Simulation summary

1. amorphous InGaZnO4, O atom (bonded to 2 In, 1 Ga and 1 Zn; 3.61 Å from the defect) at interstitial H (charge -1; as a hydroxyl; nearest metals Zn at 2.3 Å, Ga at 2.3 Å, In at 2.6 Å, Ga at 2.7 Å and Ga at 3.2 Å): r²SCAN (remark: such values missed their lab check; a learned potential made the glass; it may ionize in a larger cell; metals trap two of the electrons, and in HSE06 such forms are almost never as stable as charge +1; includes a lasting rearrangement of the glass) ¹⁷O quadrupolar coupling constant C_Q -2.42 MHz, quadrupole asymmetry parameter η 0.64